DFT results

- Rh(CH2CHCH2)(CO)2 adsorbed on Si-terminated MnP-type RhSi(011) (axes b < a < c) precovered with 7.6 CH3 per nm², 1.58 nm² cell: rev-vdW-DF2 (remark: the search may have missed a lower arrangement of the layer; a rough estimate, and no saddle; the path's top lies elsewhere) energy for the molecule to squeeze through the adlayer, with the gas-phase molecule as zero 0.53 eV
- TaCl5 adsorbed on Si-terminated TaSi2(10-12) precovered with 6.5 CH3 per nm², 1.53 nm² cell: r²SCAN+rVV10//rev-vdW-DF2 (remark: a rough estimate, and no saddle; the path's top lies elsewhere) energy for the molecule to squeeze through the adlayer, with the gas-phase molecule as zero 0.28 eV